Q: What does EAM (force field) give for Ag4Cu3Ni2 [C2/m]?
A: The G_Hill is 24.07 GPa, the VRH Young's modulus is 67.44 GPa, the frequency of the highest optical mode at Γ in the computed cell is 253.6 cm^-1, the mixing energy relative to Ag4Cu5 and Ag4Ni5 in the C2/m structure is 19.17 meV atom⁻¹, the isotropic Poisson ratio (VRH) is 0.401 and the isotropic aggregate V_P is 3.933 km s⁻¹.

Task: estimate the DFT (PBEsol) result for ordered NaBa0.5Sr0.5BO3 [Cm, monoclinic].
Answer: elastic Debye temperature θ_D 398.9 K and frequency of the highest optical mode at Γ in the computed cell 1230 cm^-1

Task: estimate the MACE-MPA-0 (machine-learned potential) result for LuO6ScY2 [P-6m2, hexagonal].
Answer: lowest zone-centre optic mode frequency (negative when imaginary) 71.01 cm^-1

Task: estimate the DFT (PBEsol) result for NbPt7 [P-1].
Answer: atomic volume 15 A^3/atom

Q: What does r2SCAN+D3(BJ)-ATM give for an ultrathin sheet of Hf2S8TaZr [C2/m, monoclinic] (1 layer)?
A: The cleavage energy is 0.3 J m-2.

Q: What does HSE06 hybrid DFT give for a La substitutional on Ba (La_Ba) in Ba2Pt3Si4Zn [C222, orthorhombic] (1 in 6)?
A: The electronic DOS in a window of about ±0.4 eV centered on the Fermi energy is 0.351 states/eV per atom.

Task: estimate the r2SCAN meta-GGA result for neutral Tl on the Rb site (Tl_Rb) in F6NaRb2Tl [Fm-3m, cubic] (40-atom cell).
Answer: average nearest-neighbor outward relaxation at the defect site 0.002 Å and maximum atomic displacement in the host lattice 0.005 Å

Q: What does r2SCAN meta-GGA give for the (100) surface of RbNa2NiO2 [I4/mmm] (4.6 Å film)?
A: The total magnetic moment per atom is 0.2 Bohr magnetons per atom.

Task: estimate the SCAN+rVV10 result for K2O6RuTi [Fm-3m, cubic].
Answer: electronic DOS in a window of about ±0.4 eV centered on the Fermi energy 0.423 states/eV per atom

Task: estimate the r2SCAN meta-GGA result for a Si substitutional on Ga (Si_Ga) in ordered In0.75Ga0.25P0.5Sb0.5 [R3m, rhombohedral] (1 in 4).
Answer: electronic DOS in a window of about ±0.4 eV centered on the Fermi energy 0.145 states/eV per atom

Task: estimate the r2SCAN meta-GGA result for Na2PtS2(100) surface [Immm, orthorhombic] (10.6 Å film) (remark: doubtful).
Answer: workfunction 4.3 eV

Task: estimate the GLLB-SC result for Ba2Br2CP2 [C2/m, monoclinic] (remark: doubtful).
Answer: harmonic mean of the directional hole effective masses 1.003 m_e